Calculated properties

ordered K₂.₅Na₀.₅AuO in No. 139 / MACE-MPA-0 (machine-learned potential) (remark: doubtful: the cell and its end members may not have kept one structure) / K₃AuO–Na₃AuO mixing energy (Pm3̄m endmembers as reference) -3.279 meV atom⁻¹